Calculated properties

substitutional F at the O site in amorphous InGaZnO4 quenched at 3 K/ps, in place of an O atom that had two Ga neighbors at 1.84 and 1.86 Å and one In neighbor at 2.20 Å | HISS (remark: a learned potential made the glass; not checked against measurements; one site in one model) | transition level ε(+1/−1) measured down from the CBM -0.33 eV
F_O defect in a-In-Zn-O (In/Zn = 1/1), 4-fold O site, pre-defect In–O distances 2.10/2.14/2.17/2.18 Å | HISS (remark: a learned potential made the glass; not checked against measurements; one site in one model) | transition level ε(+1/−1) measured down from the CBM -0.97 eV